Computed values

Within PBEsol, Co2AlSi [P4/mmm] is found to have an elastic constant C12 of 103.0 GPa, an elastic constant C13 of 164.1 GPa, an elastic constant C33 of 324.1 GPa, an elastic constant C44 of 141.5 GPa, a maximum spin magnetic moment on a single atom of 0.592 μB and a Poisson's ratio (Voigt–Reuss–Hill average) of 0.276.

Within G0W0+BSE, ordered Mg₀.₅Zn₀.₅O [No. 160] (under biaxial strain of +3.6% in the (101̄0) plane) is found to have a n_BSE(589 nm) of 1.993.